amorphous In-Ga-Zn-O (In:Ga:Zn = 2:3:1), O atom (bonded to 1 In and 2 Ga at 1.84 to 2.10 Å) (the lower in coupling of 2 such), undefected host, quenched structure no. 4 by r²SCAN with semicore states (remark: such values missed their lab check; a learned potential made the glass; the sign means little, as η is near 1) => ¹⁷O quadrupole coupling C_Q (eQV_zz/h) -5.05 MHz
amorphous In-Ga mixed oxide with a molar In-to-Ga ratio of 1:2, O atom (bonded to 4 In; 3.45 Å from the defect) at an O vacancy holding one H (charge +1; as H on metal; the missing O was bonded to 2 In and 1 Ga; nearest metals Ga at 1.7 Å, In at 2.1 Å, In at 2.3 Å, Ga at 3.4 Å and Ga at 3.5 Å) by r2SCAN (remark: such values missed their lab check; a learned potential made the glass) => ¹⁷O quadrupole coupling C_Q (eQV_zz/h) 4.86 MHz, ηQ 0.13